DFT results

Formula; System; Theory; Remark; Result
reaction RhCp(CO)2* → Rh(cyclo[CCHCHCHCH])(CO)2* + H* on Rh(111) precovered with 1.9 (Cp) per nm²; in-plane cell area 1.57 nm²; rev-vdW-DF2; this method missed its lab check on clean surfaces' barriers; "activation barrier from the adsorbed reactant 0.70 eV; energy of the transition state relative to the gas-phase reactant -2.46 eV; energy of the transition state less that on the clean surface, both relative to the gas 0.18 eV"
titanium substituting for molybdenum next to one hydrogen adatom in free-standing monolayer 2H-MoTe2; -; rev-vdW-DF2; -; most stable charge with Fermi level in mid gap -1 e
amorphous In2O3; "In atom (bonded to 5 O; to 6 O without the defect; 2.26 Å from the defect) at an O vacancy (charge 0; the missing O was bonded to 3 In; nearest metals In at 1.5 Å, In at 2.0 Å, In at 2.3 Å, In at 3.4 Å and In at 3.6 Å)"; LAK on r²SCAN geometries; "such values missed their lab check, which had only other elements; a learned potential made the glass; it may ionize in a larger cell"; quadrupole coupling C_Q of ¹¹⁵In -176 MHz
amorphous SiO2 with 4.1 OH per nm²; "band of the bend of OH bonded to Si (mixed with the Si-O stretch of OH bonded to Si; motion of the slab's own bonds; the 2nd highest in wavenumber of 4 such; one mode per cell) at the reacting site before the step O-H* + SiMe3(NMe2) → O-SiMe2(NMe2)* + CH4, 1.5 nm² cell"; r²SCAN+rVV10; "such values missed their lab check in r2SCAN+rVV10; one small patch, and a learned potential made the glass"; harmonic wavenumber 1063 cm-1
clean copper (111) versus OH-terminated amorphous HfO2 (6.7 OH/nm²); "initial uptake of HfCl4 after the inhibitor bis(dimethylamino)dimethylsilane (100 Pa; a layer with a one-molecule gap in each cell wherever it stays), precursor pressure of 10 Pa"; transition-state theory on rev-vdW-DF2//r²SCAN+rVV10 (no better than guessing on published processes); "this method missed its lab check on sticking probabilities; first steps on ideal surfaces, not a film's selectivity; one patch of a glass that a learned potential made; the limits are for a further step that takes 1 s or no time; this approach missed its lab check on selectivity; uptake on HfO2 may be too high"; "lower limit of log10 of the uptake rate on Cu(111) over that on HfO2 (150 °C) -8.8; lower limit of log10 of the uptake rate on Cu(111) over that on HfO2 (250 °C) -10.2; lower limit of log10 of the uptake rate on Cu(111) over that on HfO2 (350 °C) -11.1; upper limit of log10 of the uptake rate on Cu(111) over that on HfO2 (150 °C) 0.0; upper limit of log10 of the uptake rate on Cu(111) over that on HfO2 (250 °C) 0.0; upper limit of log10 of the uptake rate on Cu(111) over that on HfO2 (350 °C) -0.1"
the fcc Rh(111) / about 15 Å of melt-quenched TaN / fcc Rh(111) junction; the lowest in energy of 3 small samples, listed from the bottom up, close-packed rows parallel, the two leads aligned; r²SCAN + Landauer transport; "this method missed its lab check on sharp joins of pure metals; a learned potential made the glass; it has moments that may be an artifact"; "specific resistance 8.50 fΩ m²; mean electron reflection probability 95.0 %; Landauer conductance per area 0.1117 ×10¹⁵ S/m²"
second transition state in the aqueous cleavage of the Ge-O bond of GeF3-OSiH3 (a cluster model of SiGe's oxide) by OH⁻; "3 further explicit waters, etchant at 1 mol/L, associative path; at this point: Ge-O forms"; B3LYP-D4/C-PCM; -; "Ge-O distance (bond to the leaving group) 1.789 Å; magnitude of the imaginary frequency 89 cm-1; Ge-O distance (forming bond) 2.980 Å; angle between the forming bond and the bond to the leaving group 74 degrees"
non-crystalline In–Ga–Zn oxide with [In]:[Ga]:[Zn] = 1:1:2; "O atom (bonded to 3 In and 1 Zn; to 2 In and 1 Zn without the defect; 3.44 Å from the defect) at interstitial H (charge +1; as a hydroxyl; nearest metals Zn at 2.6 Å, In at 2.6 Å, In at 2.8 Å, Zn at 2.8 Å and Ga at 3.0 Å)"; r²SCAN; "not checked against measurements; a learned potential made the glass; without the cell's charged background, about 0.2 eV higher per unit of positive charge; with the core hole its sign may differ"; "initial-state O 1s binding-energy shift (relative to its element's mean in the defect-free film) -0.14 eV; initial-state O 1s binding-energy shift (relative to the same atom without the defect) 0.15 eV"